When NiAl in C2/m is calculated with MEAM (force field) (remark: doubtful: it relaxed to a cell whose proportions differ from the given one's by over 8%), the E − E(CsCl-type) is 130.6 meV atom⁻¹.
When BrCs in P63/mmc, #194 (started as wurtzite) is calculated with SCAN+rVV10, the E − E(CsCl-type) is 116.9 meV atom⁻¹.